Computed values

A freestanding sheet of P-AuBr (3-layer-thick film) was studied in r²SCAN+D3(BJ) (remark: doubtful), where its hole mass (harmonic mean over directions) equals 0.495 m_e.

In5AlAs6 (Pmm2) was studied in DFT (r2SCAN), where its hole mass (harmonic mean over directions) equals 0.080 m_e.

Within mBJ, Sc6Al3InN10 (Amm2) is found to have a hole mass (harmonic mean over directions) of 0.544 m_e.

MgZnGe2O6 (R3) was studied in DFT (PBE) (remark: doubtful), where its hole mass (harmonic mean over directions) equals 2.629 m_e.

A freestanding sheet of Zr2SnPtS8 (C2/m) (2-layer-thick film) was studied in PBE+D3(BJ), where its hole mass (harmonic mean over directions) equals 0.501 m_e.

Within r²SCAN+D3(BJ)-ATM, Rb2SnBr3Cl3 (Fmm2) (remark: doubtful) is found to have a hole mass (harmonic mean over directions) of 1.060 m_e.

HgMg3Zn2S4Se2 (Cm) was studied in DFT (r2SCAN), where its hole mass (harmonic mean over directions) equals 0.543 m_e and its energy of mixing from HgZn5S4Se2 and HgMg5S4Se2 in the Cm structure equals 12.00 meV/atom.

A freestanding sheet of 2H-WTe2 (2-layer-thick film) was studied in revTPSS, where its hole mass (harmonic mean over directions) equals 0.421 m_e.

Within PW91, TaPO5 (P4/nmm) (remark: doubtful) is found to have a hole mass (harmonic mean over directions) of 1.911 m_e.

MgHgSe2 (P-4m2) was studied in PBEsol+D3(BJ), where its hole mass (harmonic mean over directions) equals 0.219 m_e.

BaSrHfTiO6 (F-43m) was studied in DFT (r2SCAN) (remark: doubtful), where its hole mass (harmonic mean over directions) equals 1.223 m_e.

Within DFT-LDA, Ge2SiP3 (Cm) (remark: doubtful: the gap is so narrow that the bands may be inverted) is found to have a hole mass (harmonic mean over directions) of 0.235 m_e.